Computed values

rutile GeO2 [P42/mnm] by DFT (PBE) (remark: doubtful) → relative energy vs. the P41212 polymorph 1.78 meV atom⁻¹